DFT results

Crystal; Symmetry; Theory; Remark; Bulk modulus [GPa]
tetragonal K5AgO2Po; P4/mmm, no. 123; PET-MAD-S 1.6 (machine-learned potential); -; 23
trigonal InGa2TeSe2; P3m1, no. 156; rVV10; -; 29
Co3Ga2B2; Cmmm; PET-OMat-S (machine-learned potential); -; 175
LiO2Cl; C2/c; DFT (r2SCAN); -; 35
Ga4BSb5; Imm2; PET-OMAD-S (machine-learned potential); -; 55
monoclinic Pb2CdSeSTe; Cm, no. 8; DFT (PBEsol); -; 57
orthorhombic ordered In0.6Al0.4P0.8Sb0.2; Imm2, no. 44; DFT (PBEsol); -; 67
cubic MgPd2As; Fm-3m, no. 225; DFT (PBEsol); -; 129
cubic Cs2NaCdF6; Fm-3m, no. 225; SevenNet-0 (machine-learned potential); -; 31
tetragonal ordered Hf0.5Ti0.5Rh3; P4/mmm, no. 123; DFT (PBEsol); -; 253
tetragonal LaPtGe2Sn; I4mm, no. 107; DFT (PBEsol); -; 98
Ca3GaO; Pm-3m; hybrid DFT (HSE06); -; 53
ilmenite-type calcium metaplumbate; R-3, no. 148; PBE0; -; 121
orthorhombic V5Pt; Cmmm, no. 65; PET-MAD-S 1.6 (machine-learned potential); -; 186
PtPdTe3S; P3m1; r2SCAN+D3(BJ); -; 63
cubic ordered Mg0.25Hg0.75Se; Pm-3m, no. 221; hybrid DFT (HSE06); -; 68
Mn3CdTe4; P-43m; DFT (PBEsol); not the ground state; 42
hexagonal Zr4AuSnC2; P-6m2, no. 187; DFT (PBEsol); -; 149
Y5LuN6; C2/m; DFT (PBEsol); -; 173
cubic Nb6PtGa; Pm-3, no. 200; PET-OMat-S (machine-learned potential); -; 165
Ta4NbWC3; P3m1; MACE-MPA-0 (machine-learned potential); -; 263
cubic MgCu4In; F-43m, no. 216; DFT (r2SCAN); -; 114
monoclinic ordered Cu2HgSi0.5Ge0.5S4; Pm, no. 6; SevenNet-l3i5 (machine-learned potential); -; 66
rhombohedral BaSb2As2O11; R-3m, no. 166; DFT (PBEsol); -; 80